DFT results

amorphous In-Ga-Zn-O (In:Ga:Zn = 1:3:2), O atom (bonded to 1 In and 2 Ga; 2.09 Å from the defect) at an O vacancy (charge +2; the missing O was bonded to 2 In and 1 Zn; nearest metals In at 2.2 Å, In at 2.5 Å, Zn at 2.7 Å, Ga at 3.4 Å and Ga at 3.5 Å); LAK on r²SCAN geometries (remark: such values missed their lab check; a learned potential made the glass; includes a lasting rearrangement of the glass); ¹⁷O quadrupolar coupling constant C_Q: 4.44 MHz
amorphous In-Ga-Zn oxide (In:Ga:Zn = 4:1:1), O atom (bonded to 4 In at 2.11 to 2.63 Å), defect-free, quenched sample 4; HSE06 on r²SCAN geometries (remark: such values missed their lab check; a learned potential made the glass); ¹⁷O quadrupolar coupling constant C_Q: -3.50 MHz